First-principles data

monoclinic hafnium dioxide (space group P2₁/c, #14), Taᵢ, charge +2, spin 1/2, about C1 symmetry, nucleus: O with 4 Hf at 2.15 to 2.46 Å, 1 Ta at 2.39 Å and 1 O at 2.41 Å, 2.39 Å from the atom with the most spin by r2SCAN on HSE06 geometries -> quadrupole coupling eQVzz/h of ¹⁷O -2.84 MHz, net spin on the atom (in its Voronoi cell) 0.013 electrons
alpha-quartz silicon dioxide, Re_Si, charge -1, spin 2, about C2 symmetry, nucleus: O with 1 Si at 1.57 Å and 1 Re at 1.95 Å, 1.95 Å from the atom with the most spin, mean of 2 alike by r2SCAN on HSE06 geometries (remark: the ground state is unsure) -> quadrupole coupling eQVzz/h of ¹⁷O -3.75 MHz, net spin on the atom (in its Voronoi cell) 0.185 electrons